Simulation summary

| Formula | Space group | Case | Functional | Remark | Theoretical band gap [eV] | experiment |
|---|---|---|---|---|---|---|
| PtCd2 | Cmcm, #63 | - | DFT (PBEsol) | - | 0.00 | - |
| Rb2KAt3 | P-3m1, #164 | - | DFT-LDA | - | 2.94 | - |
| LiAu | P4/nmm | 4 + 4 superlattice | HSE06 hybrid DFT | - | 0.00 | - |
| Cd2Sn2As2BiSb | C2 | +1.2% uniaxial strain along [100] | HSE06 hybrid DFT | doubtful: the gap is so narrow that the bands may be crossed or inverted | 0.08 | - |
| indium(III) phosphate | I41/amd, #141 | - | HSE06 hybrid DFT | - | 5.11 | InPO4 (orthorhombic, Cmcm): band gap = 4.5 eV |
| Pt6AuMn | Fm-3m, #225 | - | HSE06 hybrid DFT | not the ground state | 0.00 | - |
| KMg2Cd2As3 | R-3m, #166 | - | r²SCAN0 | - | 1.72 | - |
| InGa2AlSb4 | P-42m | -1% biaxial strain in the (001) plane | GW (G0W0 from r²SCAN) | - | 0.92 | - |
| Au4AgSn3 | Pmm2, #25 | +2% [001] uniaxial strain | TM | - | 0.00 | - |
| SrPtGa3 | I4mm, #107 | at 5 GPa | rev-vdW-DF2 | - | 0.00 | - |
| Cs3AuI2 | I4/mmm, #139 | - | DSH | - | 4.53 | - |
| NiAsS4 | C2/m, #12 | - | MS-PBEl | - | 0.00 | - |
| Pb3Hg2Se3Te2 | Cm, #8 | same cell size and shape as Cd3Hg2Se3Te2 | HISS+SOC | - | 0.93 | - |
| CaPtLi2 | P4/mmm, #123 | same cell size and shape as CaPtAu2 | r²SCAN+SOC | - | 0.00 | - |
| zirconium monosulfide | P4/nmm, #129 | biaxially strained by +2% in the (001) plane | r2SCAN meta-GGA | - | 0.00 | unstrained ZrS (NaCl type, Fm-3m): band gap = 0 eV (a metal, no gap) |
| SrScAu2Ga2 | P-3m1, #164 | same cell size and shape as SrYAu2Ga2 | HSE06 hybrid DFT | - | 0.00 | - |
| NbCo5 | Cmmm, #65 | - | PBEsol+SOC | - | 0.00 | - |
| Ti5VC3 | P31m | - | HSEsol | - | 0.00 | - |
| ordered Mg0.75Zn0.25O | Pm, #6 | - | HSE06 hybrid DFT | - | 4.30 | - |
| Hf3TaCN3 | Pm-3m | on the lattice of Hf3ZrCN3 | SOGGA | - | 0.00 | - |
| CaY2Pt3 | P4/mmm, #123 | - | MS-B86bl | - | 0.00 | - |
| KNa2PO3S | Cm | -1.5% biaxial strain in the (001) plane, other dimensions held | HSE06 hybrid DFT | - | 5.57 | - |
| HgSbO2F | P21/m | - | MS-PBEl | - | 1.28 | - |
| LiScPb2O6 | R3, #146 | - | HSE06 hybrid DFT | - | 2.27 | - |